Computed values

When MoBr6 (space group R-3) (under 4 GPa pressure) is calculated with PBEsol+DMFT, the largest screened d-shell local moment in the paramagnetic phase is 0.026 μB, the largest instantaneous d-electron local moment is 1.777 μB and the quasi-particle mass in units of the bare band mass is 1.087.
We ran PBEsol+DMFT on Sr4CoCuAg2N2 (space group I4/mmm) and found that its largest screened d-shell local moment in the paramagnetic phase is 2.779 μB and its largest instantaneous d-electron local moment is 2.917 μB.
We ran PBEsol+DMFT on Ru2BaO6 (space group P-31m) and found that its largest screened d-shell local moment in the paramagnetic phase is 0.733 μB, its largest instantaneous d-electron local moment is 1.827 μB and its quasi-particle mass in units of the bare band mass is 1.815.
When ordered Ta0.75Nb0.25NO (space group P1) is calculated with PBEsol+DMFT, the largest screened d-shell local moment in the paramagnetic phase is 0.053 μB and the largest instantaneous d-electron local moment is 1.421 μB.
We ran PBEsol+DMFT on CrIr3 (space group Pm-3m) (+2% uniaxial strain along [111]) and found that its largest screened d-shell local moment in the paramagnetic phase is 1.163 μB, its largest instantaneous d-electron local moment is 2.350 μB and its quasi-particle mass in units of the bare band mass is 1.867.
When Al2GaFe3 (space group P4/mmm) is calculated with PBEsol+DMFT, the largest screened d-shell local moment in the paramagnetic phase is 0.649 μB, the largest instantaneous d-electron local moment is 1.769 μB and the quasi-particle mass in units of the bare band mass is 1.777.
We ran PBEsol+DMFT on WMoC2 (space group Amm2) and found that its largest screened d-shell local moment in the paramagnetic phase is 0.066 μB, its largest instantaneous d-electron local moment is 1.701 μB and its quasi-particle mass in units of the bare band mass is 1.031.
We ran PBEsol+DMFT on VTi (space group Imma) and found that its largest screened d-shell local moment in the paramagnetic phase is 0.421 μB, its largest instantaneous d-electron local moment is 1.953 μB and its quasi-particle mass in units of the bare band mass is 1.323.
When Al3Fe2Ca (space group P4/mmm) (at the lattice parameters of CaRu2Al3) is calculated with PBEsol+DMFT, the largest screened d-shell local moment in the paramagnetic phase is 1.067 μB, the largest instantaneous d-electron local moment is 1.950 μB and the quasi-particle mass in units of the bare band mass is 2.359.
When Cs2V2Br5Cl (space group Amm2) is calculated with PBEsol+DMFT (remark: not the ground state), the largest screened d-shell local moment in the paramagnetic phase is 2.967 μB and the largest instantaneous d-electron local moment is 3.048 μB.
We ran PBEsol+DMFT on L12 Ni3Mn (space group Pm-3m) (uniaxial [110] strain of -1%) and found that its largest screened d-shell local moment in the paramagnetic phase is 3.419 μB and its largest instantaneous d-electron local moment is 3.605 μB.
We ran PBEsol+DMFT on In3V2NiSe6 (space group P-62m) and found that its largest screened d-shell local moment in the paramagnetic phase is 1.094 μB, its largest instantaneous d-electron local moment is 2.026 μB and its quasi-particle mass in units of the bare band mass is 2.063.
When GaMn3C (space group Pm-3m) is calculated with PBEsol+DMFT, the largest screened d-shell local moment in the paramagnetic phase is 2.379 μB and the largest instantaneous d-electron local moment is 2.912 μB.
We ran PBEsol+DMFT on PtNbTi2 (space group Fm-3m) and found that its largest screened d-shell local moment in the paramagnetic phase is 0.263 μB, its largest instantaneous d-electron local moment is 1.760 μB and its quasi-particle mass in units of the bare band mass is 1.161.
When Zn2NiSi (space group I4/mmm) is calculated with PBEsol+DMFT, the largest screened d-shell local moment in the paramagnetic phase is 0.066 μB, the largest instantaneous d-electron local moment is 0.931 μB and the quasi-particle mass in units of the bare band mass is 1.129.
When ZnCoMn2 (space group P4mm) ((100) in-plane biaxial strain of +1.5%) is calculated with PBEsol+DMFT, the largest screened d-shell local moment in the paramagnetic phase is 3.559 μB and the largest instantaneous d-electron local moment is 3.692 μB.
We ran PBEsol+DMFT on VNbN2 (space group P3m1) (at the lattice parameters of NbAlN2) and found that its largest screened d-shell local moment in the paramagnetic phase is 0.435 μB, its largest instantaneous d-electron local moment is 1.801 μB and its quasi-particle mass in units of the bare band mass is 1.375.
We ran PBEsol+DMFT on ScSbNi2O6 (space group R3) (remark: not the ground state) and found that its largest screened d-shell local moment in the paramagnetic phase is 1.887 μB and its largest instantaneous d-electron local moment is 1.921 μB.
We ran PBEsol+DMFT on NiPdCaP2 (space group I-4m2) (uniaxial [001] strain of +3.6%) and found that its largest screened d-shell local moment in the paramagnetic phase is 0.114 μB, its largest instantaneous d-electron local moment is 0.978 μB and its quasi-particle mass in units of the bare band mass is 1.274.
We ran PBEsol+DMFT on NbS2 (space group R-3m) ((0001) in-plane biaxial strain of -0.5%) and found that its largest screened d-shell local moment in the paramagnetic phase is 0.149 μB, its largest instantaneous d-electron local moment is 1.675 μB and its quasi-particle mass in units of the bare band mass is 1.109.
When MnAl (space group Pm-3m) is calculated with PBEsol+DMFT, the largest screened d-shell local moment in the paramagnetic phase is 2.517 μB and the largest instantaneous d-electron local moment is 2.936 μB.
We ran PBEsol+DMFT on B2 FeCo ((111) in-plane biaxial strain of -3%) and found that its largest screened d-shell local moment in the paramagnetic phase is 2.306 μB and its largest instantaneous d-electron local moment is 2.611 μB.
We ran PBEsol+DMFT on Al2RuCa (space group P4/mmm) and found that its largest screened d-shell local moment in the paramagnetic phase is 0.060 μB, its largest instantaneous d-electron local moment is 1.369 μB and its quasi-particle mass in units of the bare band mass is 1.037.
We ran PBEsol+DMFT on Ru2Co2Ni (space group P2/m) (-2% biaxial strain in the (001) plane) and found that its largest screened d-shell local moment in the paramagnetic phase is 1.067 μB, its largest instantaneous d-electron local moment is 1.699 μB and its quasi-particle mass in units of the bare band mass is 2.239.